Computed values

Task: estimate the r2SCAN+D3(BJ)-ATM result for Sn substituting for Sb (next to 1 Ga and 3 In) in In2Ga6As5Sb3 [P3m1] (1 in 9).
Answer: substitutional energy 0.5 eV

Q: What does r2SCAN+D4 give for CsCaInBr6 [P312, trigonal]?
A: The me* is 0.80 m_e.

Task: estimate the DFT (r2SCAN) result for Ca incorporated on the Nb sublattice in Cr3Si-type Nb3Si (1 in 24).
Answer: substitutional energy 2.4 eV

Q: What does DFT (LDA) give for the (11-20) surface of BaNi2Si [R-3m, rhombohedral] (12.0 Å film)?
A: The work function φ is 2.1 eV.

Q: What does hybrid DFT (HSE06) give for a neutral Te monovacancy (site 2 of 3) in Zn8S5Te3 [Cm, monoclinic] (32-atom cell)?
A: The calculated width of the largest electronic gap close to EF is 1.843 eV and the calculated occupied-unoccupied gap is 1.843 eV.

Q: What does vdW-DF3-opt1 give for CaZn2Bi2 [P-3m1, trigonal]?
A: The electronic density of states near the Fermi level (within about 0.2 eV) is 0.078 states/eV per atom.

Experimentally, PbTiO3 (P4mm) has a refractive index of 2.6977 (at 589 nm).
Q: What does DFT (r2SCAN) give for tetragonal perovskite lead titanium oxide (remark: doubtful: it relaxed to a cell whose proportions differ from the given one's by over 8%)?
A: The E_onset (α = 10 μm⁻¹) is 3.561 eV, the reflectivity R(λ = 589 nm) is 20.45 %, the index of refraction at 589 nm is 2.651, the k at 589 nm is 0.000, the index of refraction at 193 nm is 2.527 and the k at 193 nm is 1.631.

Task: estimate the TM result for RuRh2Al3 [P4/mmm].
Answer: electronic density of states near the Fermi level (within about 0.4 eV) 0.300 states/eV per atom

Q: What does MACE-MPA-0 (machine-learned potential) give for Ge5SiC [Imm2, orthorhombic]?
A: The E_f is 0.3 eV atom⁻¹.

Q: What does hybrid DFT (HSE06) give for Rb incorporated on the Sr sublattice in Sr2CaO3 [P-3m1, trigonal] (1 in 8)?
A: The calculated width of the largest electronic gap close to EF is 4.521 eV, the calculated occupied-unoccupied gap is 0.000 eV, the total magnetization of the cell is 1 μ_B and the highest spin moment of any atom is 0.128 μ_B.

Task: estimate the hybrid DFT (HSE06) result for Br incorporated on the Se sublattice in CdZn4S4Se [I-4m2, tetragonal] (1 in 5).
Answer: calculated width of the largest electronic gap close to EF 2.643 eV and calculated occupied-unoccupied gap 0.000 eV

Task: estimate the DFT (r2SCAN) result for a neutral As-on-Al antisite (site 4 of 5) in In2Al5As4Sb3 [Cm, monoclinic] (42-atom cell).
Answer: total magnetization of the cell 0.000 μ_B and highest spin moment of any atom 0.000 μ_B

Task: estimate the hybrid DFT (HSE06) result for the (11-20) surface of NaBC [P6_3/mmc, hexagonal] (5.6 Å film).
Answer: calculated energy gap 1.6 eV

Task: estimate the r2SCAN+SOC result for Zn incorporated on the Cd sublattice (site 2 of 3) in Cd5HgO6 [C2/m, monoclinic] (1 in 15) (remark: doubtful: the average over energy may be far from the value at the Fermi level itself, and can even change the other way).
Answer: electronic density of states near the Fermi level (within about 0.4 eV) 0.241 states/eV per atom

Q: What does DFT-PBEsol give for Zn incorporated on the Cr sublattice in Mg2InCr3S8 [R-3m, rhombohedral] (1 in 6) (remark: not the ground state)?
A: The total magnetization of the cell is 14 μ_B and the highest spin moment of any atom is 2.762 μ_B.

Task: estimate the DFT-PBEsol result for Zr3Pd2In [P4/mmm, tetragonal].
Answer: lowest ω_opt(Γ) (< 0 if imaginary) 71.30 1/cm

Q: What does DFT (r2SCAN) give for NbW3S3Se5 [P3m1]?
A: The electronic density of states near the Fermi level (within about 0.4 eV) is 0.246 states/eV per atom.

Q: What does HSEsol give for Ni7RhPd2 [C2, monoclinic]?
A: The calculated energy gap is 0.0 eV.

Q: What does HSE06+D3(BJ) give for a nanosheet of vanadium(III) chloride [C2/m, monoclinic] (2 layers)?
A: The highest spin moment of any atom is 1.839 μ_B.

Task: estimate the DFT (r2SCAN) result for the (100) surface of InGa4As5 [I-4m2] (6.1 Å film).
Answer: ionization energy 5.1 eV

Q: What does DFT-PBEsol give for ZrTaAlC [P6_3mc, hexagonal]?
A: The elastic modulus C33 is 276.6 GPa, the elastic modulus C44 is 129.0 GPa and the isotropic Poisson ratio (VRH) is 0.218.

Q: What does DFT (r2SCAN) give for the (100) surface of ScNbCo2Sb2 [Pmn21] (10.5 Å film)?
A: The EA is 4.0 eV.

Task: estimate the DFT (r2SCAN) result for a neutral Sn monovacancy (site 1 of 3) in La2Pt3IrSn4 [C222, orthorhombic] (30-atom cell).
Answer: average outward displacement of the defect's nearest neighbors 0.016 Å and maximum host-atom displacement Δr_max 0.112 Å

Task: estimate the DFT-PBEsol result for Ti2RuFe2IrZn2 [P-4m2, tetragonal].
Answer: volume per atom 13 Å3/atom

Q: What does r2SCAN+D3(BJ)-ATM give for the (0 0 1) surface of V2TiO5 [Cmcm, orthorhombic] (4.9 Å film)?
A: The EA is 3.4 eV.

Q: What does r2SCAN+D3(BJ) give for CsKS [P4/nmm]?
A: The me* is 0.32 m_e.

Task: estimate the hybrid DFT (HSE06) result for Sc6Zn7 [R-3m, rhombohedral] (remark: doubtful: it includes the strain energy of another functional's geometry).
Answer: E_f -0.2 eV atom⁻¹

Task: estimate the DFT-PBEsol result for InAlAsSb [P3m1, trigonal].
Answer: elastic modulus C44 20.77 GPa, isotropic Poisson ratio (VRH) 0.293, speed of sound (longitudinal, polycrystalline) 4.259 km s⁻¹, S-wave velocity of the polycrystalline material 2.306 km s⁻¹ and θD from the mean sound velocity 250.3 K

Task: estimate the DFT (r2SCAN) result for the (1 0 0) surface of MgCd2Hg2Te5 [Imm2, orthorhombic] (9.2 Å film).
Answer: EA 4.0 eV

Task: estimate the r2SCAN+rVV10 result for MnFe3 [P4/mmm, tetragonal].
Answer: electronic density of states near the Fermi level (within about 0.4 eV) 0.880 states/eV per atom, electron spin polarization in an energy window around EF -66.05 % and highest spin moment of any atom 3.420 μ_B

Task: estimate the DFT (r2SCAN) result for a (10-10) slab of MgSc2B6 (about 14 Å thick ({11-20} on the underlying hexagonal axes), with Y for the outermost Sc).
Answer: electronic density of states near the Fermi level (within about 0.2 eV) 0.212 states/eV per atom

Q: What does DFT (r2SCAN) give for Co3CuAl4 [P4/mmm, tetragonal]?
A: The E_f is -0.5 eV atom⁻¹.